Computed values

- Al on Ga's site near the interface of amorphous Al2O3 on β-Ga2O3(-201), 7.0 Å deep, β-Ga2O3 side of interface 1: HISS (remark: one site in one model; shallow levels aren't counted) stable charge across the gap of β-Ga2O3 0.00 e